| compound | space group | case | method | result |
|---|---|---|---|---|
| Ba₂Mn₄As₂Se₃ | I-4m2 | - | r2SCAN+rVV10 | largest atomic moment 4.25 μB; magnetisation 0.00 T; lead of parallel spins over the best other order -283 meV per magnetic atom |
| ZrTiZn₄ | F-43m | - | DFT-r2SCAN | largest atomic moment 1.36 μB; magnetisation 0.31 T; size of the spin polarisation at Fermi level 20 %; lead of parallel spins over the best other order 48 meV per magnetic atom |
| Rb₃Sc₂CrO₆ | C2/m | compare: mixture | PBEsol against the same mixture | energy in PBEsol above the mixture of its competing phases 59 meV per atom |
| Ba₂SrWO₆ | C2/m | - | r2SCAN+rVV10 | density 6.81 g/cm³; energy above competing phases -33 meV/atom; cohesive energy 6.25 eV/atom |